Sc-Zn compound Sc4Zn (No. 139) by r2SCAN => shear modulus μ 37 GPa, Young's modulus 93 GPa
Cu3AsSeS3 (Cm) by r2SCAN => shear modulus μ 33 GPa, Young's modulus 86 GPa
Ni2GaO4 (nickel gallium oxide) (No. 227) by r2SCAN => shear modulus μ 53 GPa, Young's modulus 148 GPa
GeSiTe3 (No. 162) by r2SCAN => shear modulus μ 11 GPa, Young's modulus 27 GPa
ScFeSi (scandium iron silicide) (No. 62) by r2SCAN => shear modulus μ 70 GPa, Young's modulus 173 GPa
Co3PtO6 (cobalt platinum oxide) (No. 10) by r2SCAN => shear modulus μ 101 GPa, Young's modulus 263 GPa
YRu2Ge2 (yttrium ruthenium germanide) (No. 139) by r2SCAN => shear modulus μ 67 GPa, Young's modulus 175 GPa
Y2TiN3 (yttrium titanium nitride) (No. 71) by r2SCAN => shear modulus μ 141 GPa, Young's modulus 341 GPa
DyWB4 (Pbam) by r2SCAN => shear modulus μ 208 GPa, Young's modulus 481 GPa
Y-Mg-In compound YMg2In3 (No. 47) by PBEsol => shear modulus μ 23 GPa, Young's modulus 59 GPa
Sc4ZrN4 (scandium zirconium nitride) (No. 12) by r2SCAN => shear modulus μ 134 GPa, Young's modulus 320 GPa
Zr3PbN (zirconium lead nitride) (No. 63) by r2SCAN => shear modulus μ 51 GPa, Young's modulus 135 GPa
La-Zn compound LaZn2 (No. 74) by r2SCAN => shear modulus μ 19 GPa, Young's modulus 51 GPa
Sr-Rh-Sn compound Sr2Rh12Sn7 (No. 174) by r2SCAN => shear modulus μ 23 GPa, Young's modulus 65 GPa
KYCu2P2 (potassium yttrium copper phosphide) (No. 164) by r2SCAN+rVV10 => shear modulus μ 44 GPa, Young's modulus 107 GPa
CrP2O7 (No. 4) by r2SCAN+U => shear modulus μ 46 GPa, Young's modulus 112 GPa
BaSr8Ca4 (I4/m) by r2SCAN => shear modulus μ 7 GPa, Young's modulus 17 GPa
TiSnO4 (titanium tin oxide) (No. 65) by r2SCAN+rVV10 => shear modulus μ 108 GPa, Young's modulus 279 GPa
TiSn2O4 (titanium tin oxide) (No. 55), spin polarization neglected by r2SCAN+rVV10 => shear modulus μ 24 GPa, Young's modulus 64.3 GPa
Ga4Al2O9 (gallium aluminum oxide) (No. 165) by r2SCAN => shear modulus μ 119 GPa, Young's modulus 308 GPa
CdSeO3 (No. 62) by r2SCAN+rVV10 => shear modulus μ 34 GPa, Young's modulus 89 GPa
Ba-Rh-Ag compound Ba6Rh2Ag (No. 12) by r2SCAN+rVV10 => shear modulus μ 6 GPa, Young's modulus 16 GPa
ThPd (Pnma) by r2SCAN => shear modulus μ 19 GPa, Young's modulus 54 GPa
γ-In2Se3 (P61) by r2SCAN+rVV10 => shear modulus μ 14 GPa, Young's modulus 35 GPa